Simulation summary

compound  symmetry  method  VRH shear modulus G [GPa]  Hill Young's modulus EH [GPa]  elastic tensor component C11 [GPa]  elastic tensor component C12 [GPa]  elastic tensor component C13 [GPa]
TlK4CuO2S  P4/mmm, #123  DFT (LDA)  12.62  33.72  59.44  7.75  25.23